DFT results

Q: What does rev-vdW-DF2 give for CoCp2 adsorbed on bare C54-TiSi2(001) (coverage 0.64 per nm², intact) (remark: partly dissociated, with a bond stretched by over 18%; the thin slab distorts; the surface is metastable, as it has a lower form)?
A: The d_min(Co_ads-Ti_surf) is 2.53 Å.